Q: What does r2SCAN+D3(BJ)-ATM give for monoclinic Ta₁₀W(001) in #12 (18.5 Å film)?
A: The electronic density of states near the Fermi level (within about 0.2 eV) is 1.191 states/eV per atom.